Computed values

VW2CN2 (C2) was studied in vdW-DF-C09, where its density of states within about 0.2 eV of the Fermi level equals 0.348 states/eV per atom.